Calculated properties

## MgZnSnGeO6 in R3
MACE-MPA-0 (machine-learned potential) results
enthalpy of mixing ΔH_mix from the R3 end members MgZnSn2O6 and MgZnGe2O6: 19.33 meV per atom